DFT results

Compound, Space group, System, Theory, Remark, Result
SrAgSCl, "P4/nmm, tetragonal", +2.4% uniaxial strain along [001], PET-MAD-S 1.6 (machine-learned potential), -, volume 23.4 Å3/atom
CuSiSbS, "R3m, rhombohedral", -, PBEsol, doubtful, phonon thermal conductivity along the c-axis at 300 K 12.81 W m-1 K-1
Hf₂Nb₂CN₃, "P3̄m1, trigonal", -, HSE06, -, ΔE_f -1.24 eV per atom
AlSn2GeC3N, Pm, -, PBEsol, -, ΔE_f 0.25 eV per atom
SrMgZn₂Ge₂, "P3̄m1, trigonal", -2.4% biaxial strain in the (0001) plane, PBEsol, -, lowest optical phonon frequency at Γ (imaginary shown as negative) 49.06 cm⁻¹
Y₂SSe₂, "Immm, orthorhombic", -, r2SCAN, -, volume 27.9 Å3/atom
MgZn5S5Se, Cm, -, r2SCAN, -, direction-averaged hole mass m_h (harmonic mean) 0.449 m0
InVO₄, "I4₁/a, tetragonal", -, CAM-B3LYP, -, calculated bandgap 6.27 eV